Formula	Case	Method	Remark	Result
overlayer of NO on the TiSi2(131) slab terminated by both Si and Ti atoms (Strukturbericht C54, bulk axes a < b < c)	supercell area of 1.11 nm²	rev-vdW-DF2	not checked against measurements; the surface itself rearranges; at best metastable in rev-vdW-DF2	average binding energy per adsorbate at 7.2 per nm², with negative meaning bound -2.75 eV; average binding energy per adsorbate at 8.1 per nm², with negative meaning bound -2.62 eV
NH3 adsorbate layer on Si-terminated IrSi(011), indexed with b < a < c	supercell area of 1.57 nm²	r2SCAN+rVV10//rev-vdW-DF2	not checked against measurements; the program warned about an electronic state	average binding energy per adsorbate at 5.1 per nm², with negative meaning bound -0.90 eV
an adlayer of tmeda on Si-terminated CoSi2(111)	1.12 nm² cell, tmeda: tetramethylethylenediamine	rev-vdW-DF2	not checked against measurements	average binding energy per adsorbate at 0.9 per nm², with negative meaning bound -1.64 eV; average binding energy per adsorbate at 1.8 per nm², with negative meaning bound -1.30 eV; average binding energy per adsorbate at 2.7 per nm², with negative meaning bound -1.26 eV
an adlayer of chd on Al-terminated RuAl(100)	1.07 nm² cell, chd: 1,3-cyclohexadiene	rev-vdW-DF2	not checked against measurements; at best metastable in rev-vdW-DF2; a forced packing, past saturation	average binding energy per adsorbate at 4.7 per nm², with negative meaning bound 0.03 eV
Ru(10-15) surface with adsorbed 1,3-cyclohexadiene	1.35 nm² cell, chd: 1,3-cyclohexadiene	optB88-vdW//rev-vdW-DF2	not checked against measurements; at best metastable in rev-vdW-DF2	average binding energy per adsorbate at 2.2 per nm², with negative meaning bound -2.57 eV
CO adsorbed on Mo(321)	supercell area of 1.11 nm²	rev-vdW-DF2	the surface itself rearranges; at best metastable in rev-vdW-DF2	average binding energy per adsorbate at 17.1 per nm², with negative meaning bound -1.46 eV
an adlayer of CH2CHCHCH2 on Ir(111)	1.03 nm² cell	r2SCAN+rVV10//rev-vdW-DF2	-	average binding energy per adsorbate at 1.0 per nm², with negative meaning bound -2.83 eV; average binding energy per adsorbate at 1.9 per nm², with negative meaning bound -2.71 eV; average binding energy per adsorbate at 2.9 per nm², with negative meaning bound -2.64 eV; average binding energy per adsorbate at 3.9 per nm², with negative meaning bound -2.33 eV
adsorbed layer of NH3 on Al-terminated Al3Ta(110)	supercell area of 1.4 nm²	r2SCAN+rVV10//rev-vdW-DF2	not checked against measurements	average binding energy per adsorbate at 0.7 per nm², with negative meaning bound -0.96 eV; average binding energy per adsorbate at 2.9 per nm², with negative meaning bound -0.78 eV; average binding energy per adsorbate at 4.3 per nm², with negative meaning bound -0.68 eV; average binding energy per adsorbate at 5.7 per nm², with negative meaning bound -0.57 eV
adsorbed layer of AlF on Al-terminated Al3Ti(110)	supercell area of 1.4 nm²	rev-vdW-DF2	not checked against measurements; at best metastable in rev-vdW-DF2	average binding energy per adsorbate at 10.7 per nm², with negative meaning bound -1.85 eV; average binding energy per adsorbate at 12.9 per nm², with negative meaning bound -1.69 eV
NH3-covered Mo/Si-terminated tetragonal MoSi2(110)	supercell area of 1.25 nm²	optB88-vdW//rev-vdW-DF2	not checked against measurements	average binding energy per adsorbate at 0.8 per nm², with negative meaning bound -1.19 eV; average binding energy per adsorbate at 3.2 per nm², with negative meaning bound -1.04 eV
an adlayer of PF3 on Ni-terminated δ-Ni2Si(100) (axes b < a < c)	1.05 nm² cell	rev-vdW-DF2	not checked against measurements; at best metastable in rev-vdW-DF2; a forced packing, past saturation	average binding energy per adsorbate at 6.7 per nm², with negative meaning bound -0.90 eV; average binding energy per adsorbate at 7.6 per nm², with negative meaning bound -0.52 eV
AlF adlayer on the Al/Rh-terminated RhAl(110) surface	supercell area of 1.01 nm²	r2SCAN+rVV10//rev-vdW-DF2	not checked against measurements	average binding energy per adsorbate at 11.9 per nm², with negative meaning bound -3.05 eV
adsorbed layer of CO on Si-terminated NiSi2(111)	supercell area of 1.15 nm²	r2SCAN+rVV10//rev-vdW-DF2	not checked against measurements	average binding energy per adsorbate at 0.9 per nm², with negative meaning bound -0.31 eV; average binding energy per adsorbate at 3.5 per nm², with negative meaning bound -0.41 eV; average binding energy per adsorbate at 5.2 per nm², with negative meaning bound -0.41 eV
PF3 adlayer on the Al/Co-terminated CoAl(110) surface	supercell area of 0.91 nm²	RPBE//rev-vdW-DF2	not checked against measurements	average binding energy per adsorbate at 1.1 per nm², with negative meaning bound -1.34 eV; average binding energy per adsorbate at 2.2 per nm², with negative meaning bound -1.35 eV; average binding energy per adsorbate at 3.3 per nm², with negative meaning bound -1.29 eV; average binding energy per adsorbate at 4.4 per nm², with negative meaning bound -1.26 eV; average binding energy per adsorbate at 5.5 per nm², with negative meaning bound -0.75 eV
γ-TiAl(110) (Al termination) with a NO adlayer	supercell area of 1.37 nm²	r2SCAN+rVV10//rev-vdW-DF2	not checked against measurements; at best metastable in rev-vdW-DF2; a structure isn't fully relaxed; the energy of spin polarization is rev-vdW-DF2's; the slab's lower magnetic state isn't used	average binding energy per adsorbate at 11.0 per nm², with negative meaning bound -2.78 eV
adlayer of iPr-dad on Co(0001)	1.33 nm² cell, iPr-dad: 1,4-diisopropyl-1,4-diazabutadiene	RPBE//rev-vdW-DF2	not checked against measurements	average binding energy per adsorbate at 0.8 per nm², with negative meaning bound 0.00 eV; average binding energy per adsorbate at 1.5 per nm², with negative meaning bound 0.29 eV; average binding energy per adsorbate at 2.3 per nm², with negative meaning bound 1.33 eV
CH3 adlayer on the N-terminated ε-TaN(10-11) surface	supercell area of 1.12 nm²	optB88-vdW//rev-vdW-DF2	not checked against measurements	average binding energy per adsorbate at 0.9 per nm², with negative meaning bound -2.77 eV; average binding energy per adsorbate at 3.6 per nm², with negative meaning bound -2.79 eV; average binding energy per adsorbate at 5.4 per nm², with negative meaning bound -2.62 eV; average binding energy per adsorbate at 7.1 per nm², with negative meaning bound -2.50 eV; average binding energy per adsorbate at 8.9 per nm², with negative meaning bound -2.24 eV; average binding energy per adsorbate at 10.7 per nm², with negative meaning bound -2.02 eV
an adlayer of AlCl on Ni(111)	0.85 nm² cell	optB88-vdW//rev-vdW-DF2	not checked against measurements	average binding energy per adsorbate at 9.4 per nm², with negative meaning bound -2.96 eV; average binding energy per adsorbate at 10.6 per nm², with negative meaning bound -2.74 eV
CH3 adlayer on the N/Ti-terminated TiN(100) surface	supercell area of 1.07 nm²	rev-vdW-DF2	not checked against measurements	average binding energy per adsorbate at 0.9 per nm², with negative meaning bound -1.82 eV; average binding energy per adsorbate at 2.8 per nm², with negative meaning bound -1.81 eV; average binding energy per adsorbate at 5.6 per nm², with negative meaning bound -1.77 eV; average binding energy per adsorbate at 6.5 per nm², with negative meaning bound -1.72 eV; average binding energy per adsorbate at 7.5 per nm², with negative meaning bound -1.66 eV; average binding energy per adsorbate at 8.4 per nm², with negative meaning bound -1.57 eV
PF3 adsorbed on Rh(111)	supercell area of 1.01 nm²	rev-vdW-DF2	a forced packing, past saturation	average binding energy per adsorbate at 7.0 per nm², with negative meaning bound -1.06 eV
an adlayer of NH3 on Pt(111)	1.29 nm² cell	r2SCAN+rVV10//rev-vdW-DF2	at best metastable in rev-vdW-DF2	average binding energy per adsorbate at 6.2 per nm², with negative meaning bound -0.69 eV
adlayer of chd on Ru/Si-terminated CsCl-type RuSi(110)	1.7 nm² cell, chd: 1,3-cyclohexadiene	rev-vdW-DF2	not checked against measurements; a forced packing, past saturation	average binding energy per adsorbate at 2.9 per nm², with negative meaning bound -0.80 eV
an adlayer of CO on Si-terminated Mo5Si3(110)	1.01 nm² cell	RPBE//rev-vdW-DF2	not checked against measurements; a forced packing, past saturation	average binding energy per adsorbate at 12.9 per nm², with negative meaning bound -0.20 eV; average binding energy per adsorbate at 14.9 per nm², with negative meaning bound 0.00 eV
CH3 adlayer on the Co/Si-terminated CoSi(100) surface	supercell area of 1.17 nm²	rev-vdW-DF2	not checked against measurements	average binding energy per adsorbate at 0.9 per nm², with negative meaning bound -2.30 eV; average binding energy per adsorbate at 3.4 per nm², with negative meaning bound -2.27 eV; average binding energy per adsorbate at 5.1 per nm², with negative meaning bound -2.25 eV; average binding energy per adsorbate at 6.8 per nm², with negative meaning bound -2.13 eV; average binding energy per adsorbate at 8.5 per nm², with negative meaning bound -2.00 eV; average binding energy per adsorbate at 10.2 per nm², with negative meaning bound -1.78 eV
CO-covered Si-terminated tetragonal WSi2(112)	supercell area of 1.24 nm²	optB88-vdW//rev-vdW-DF2	not checked against measurements; the surface itself rearranges; at best metastable in rev-vdW-DF2	average binding energy per adsorbate at 8.0 per nm², with negative meaning bound -0.78 eV; average binding energy per adsorbate at 12.1 per nm², with negative meaning bound -0.58 eV
surface-bound CH3 layer on (010)-oriented ScSi with scandium–silicon termination (unit cell with c < a < b)	supercell area of 1.16 nm²	RPBE//rev-vdW-DF2	not checked against measurements	average binding energy per adsorbate at 0.9 per nm², with negative meaning bound -1.90 eV; average binding energy per adsorbate at 3.4 per nm², with negative meaning bound -1.88 eV; average binding energy per adsorbate at 5.2 per nm², with negative meaning bound -1.69 eV; average binding energy per adsorbate at 6.9 per nm², with negative meaning bound -1.57 eV; average binding energy per adsorbate at 8.6 per nm², with negative meaning bound -1.29 eV; average binding energy per adsorbate at 13.8 per nm², with negative meaning bound -0.52 eV
an adlayer of PF3 on Al/Ni-terminated NiAl(110)	0.94 nm² cell	optB88-vdW//rev-vdW-DF2	not checked against measurements; the surface itself rearranges; a forced packing, past saturation	average binding energy per adsorbate at 6.4 per nm², with negative meaning bound -0.48 eV
NO adsorbate layer on the mixed Mo–N termination of β-Mo2N(001)	supercell area of 1.08 nm²	RPBE//rev-vdW-DF2	not checked against measurements; the surface itself rearranges	average binding energy per adsorbate at 13.9 per nm², with negative meaning bound -1.60 eV; average binding energy per adsorbate at 14.8 per nm², with negative meaning bound -1.42 eV; average binding energy per adsorbate at 16.7 per nm², with negative meaning bound -1.14 eV
an adlayer of atomic Zn on Cu(111)	0.9 nm² cell	optB88-vdW//rev-vdW-DF2	not checked against measurements; lies above a mixture of thinner and denser layers in rev-vdW-DF2	average binding energy per adsorbate at 4.4 per nm², with negative meaning bound -1.19 eV; average binding energy per adsorbate at 6.7 per nm², with negative meaning bound -1.21 eV; average binding energy per adsorbate at 8.9 per nm², with negative meaning bound -1.24 eV; average binding energy per adsorbate at 11.1 per nm², with negative meaning bound -1.27 eV; average binding energy per adsorbate at 13.3 per nm², with negative meaning bound -1.29 eV; average binding energy per adsorbate at 15.5 per nm², with negative meaning bound -1.32 eV
NO adlayer on the Al/Ir-terminated IrAl(110) surface	supercell area of 1.02 nm²	rev-vdW-DF2	not checked against measurements	average binding energy per adsorbate at 1.0 per nm², with negative meaning bound -2.01 eV; average binding energy per adsorbate at 3.9 per nm², with negative meaning bound -1.84 eV; average binding energy per adsorbate at 5.9 per nm², with negative meaning bound -1.76 eV; average binding energy per adsorbate at 7.8 per nm², with negative meaning bound -1.71 eV; average binding energy per adsorbate at 9.8 per nm², with negative meaning bound -1.54 eV; average binding energy per adsorbate at 11.7 per nm², with negative meaning bound -1.45 eV
an adlayer of NO on Si-terminated Mo3Si(110)	1.35 nm² cell	optB88-vdW//rev-vdW-DF2	not checked against measurements	average binding energy per adsorbate at 0.7 per nm², with negative meaning bound -2.32 eV; average binding energy per adsorbate at 3.0 per nm², with negative meaning bound -2.31 eV; average binding energy per adsorbate at 5.9 per nm², with negative meaning bound -2.27 eV; average binding energy per adsorbate at 8.9 per nm², with negative meaning bound -2.15 eV
an adlayer of CO on Ni/Si-terminated NiSi(010) (axes b < a < c)	1.16 nm² cell	r2SCAN+rVV10//rev-vdW-DF2	not checked against measurements	average binding energy per adsorbate at 0.9 per nm², with negative meaning bound -1.35 eV; average binding energy per adsorbate at 3.5 per nm², with negative meaning bound -1.39 eV; average binding energy per adsorbate at 5.2 per nm², with negative meaning bound -1.34 eV; average binding energy per adsorbate at 6.9 per nm², with negative meaning bound -1.36 eV; average binding energy per adsorbate at 8.7 per nm², with negative meaning bound -1.29 eV; average binding energy per adsorbate at 10.4 per nm², with negative meaning bound -1.20 eV